Simulation summary

Q: What does r2SCAN+rVV10 give for BaZrS3 [P63/mmc]?
A: The m_h (∥ ab) is 0.94 m₀ and the m_h* along c is 1.8 m₀.